crystal & space group & method & remark & direct absorption onset at α = 1 μm⁻¹ [eV] & calculated absorption threshold measured from the band-gap energy [eV] & direct absorption onset at α = 10 μm⁻¹ [eV] & direct-transition absorption coefficient α(589 nm) [per μm] & limiting efficiency of a 0.5-micrometre-thick solar cell based on the direct absorption spectrum [%] \\
\hline
F$_{9}$K$_{3}$NiZn$_{2}$ & P-3m1, trigonal & r²SCAN+U shifted to the HSE06 gap & - & 6.61 & 0.34 & 7.27 & 0.00 & 0.0 \\
LaO$_{3}$Y & Ibca, orthorhombic & r²SCAN shifted to the HSE06 gap & - & 5.41 & 0.19 & 5.96 & 0.00 & 0.0 \\
Mg$_{2}$O$_{6}$PSc & C2/c, monoclinic & r²SCAN shifted to the HSE06 gap & - & 6.64 & 0.14 & 6.82 & 0.00 & 0.0 \\
C$_{17}$H$_{15}$BrO & C2, monoclinic & r²SCAN+rVV10 shifted to the HSE06 gap & - & 4.83 & 0.02 & 5.16 & 0.00 & 0.0 \\
CaGa2Se4 & I422 & r²SCAN+rVV10 shifted to the HSE06 gap & - & 3.50 & 0.87 & 3.75 & 0.00 & 1.3 \\
K2NiF4-type F$_{4}$MnRb$_{2}$ & - & r²SCAN+U shifted to the HSE06 gap & - & 6.63 & 1.69 & 7.75 & 0.00 & 0.0 \\
diaboleite (Cl$_{2}$CuH$_{4}$O$_{4}$Pb$_{2}$) & - & r²SCAN+rVV10 shifted to the HSE06 gap & - & 4.26 & 0.44 & 4.29 & 0.00 & 0.0 \\
PbC$_{12}$N$_{4}$H$_{10}$Cl$_{2}$ & P-1, triclinic & r²SCAN+rVV10 shifted to the HSE06 gap & - & 2.95 & 0.14 & 3.63 & 0.00 & 4.8 \\
BrLa$_{3}$O$_{4}$ & Cmcm, orthorhombic & r²SCAN shifted to the HSE06 gap & - & 5.77 & 0.47 & 6.19 & 0.00 & 0.0 \\
F$_{5}$GaMg & Immm, orthorhombic & r²SCAN shifted to the HSE06 gap & - & 8.55 & 0.48 & 9.16 & 0.00 & 0.0 \\
AcBi$_{2}$O$_{6}$Y & R3, rhombohedral & r²SCAN shifted to the HSE06 gap+SOC & - & 3.77 & 0.07 & 3.88 & 0.00 & 0.3 \\
Er$_{2}$K$_{3}$S$_{6}$Y & C2/m, monoclinic & r²SCAN+rVV10 shifted to the HSE06 gap & 4f levels left out & 4.02 & 0.76 & 4.09 & 0.00 & 0.0 \\